Simulation summary

[r2SCAN] FeB-type ZrSi(210) slab: E_vac − E_F = 4.13 eV
[r2SCAN+DMFT at 600 K with no U on the anions and a fixed double counting, paramagnetic, from the conductivity under 0.5 eV] monoclinic KFe₂Al₃Te₂ [P2/c, No. 13], double counting: fixed, bands: r2scan, kelvin: 600, wavelength: 5000: DMFT plasma energy from the partial conductivity sum rule with a cutoff of 0.5 eV = 2.06 eV